Calculated properties

HISS predicts that a (010) slab of Ba3 Ge2 In4 (C2/m) (9.5 Å film) has a calculated band gap of 0.0 eV.